Computed values

Q: What does r2SCAN+rVV10 give for Bi(HF2)F4 (P-1)?
A: The highest pure quadrupole resonance frequency of bismuth-209 is 95.8 MHz.

Q: What does r2SCAN+rVV10 give for BiAlBr6 (#2)?
A: The highest pure quadrupole resonance frequency of bismuth-209 is 75.9 MHz.

Q: What does r2SCAN+rVV10 give for Bi(BF4)F2 (#2)?
A: The highest pure quadrupole resonance frequency of bismuth-209 is 46.2 MHz.

Task: estimate the r2SCAN+rVV10 result for K4ZnBi2 (#166).
Answer: highest pure quadrupole resonance frequency of bismuth-209 49.56 MHz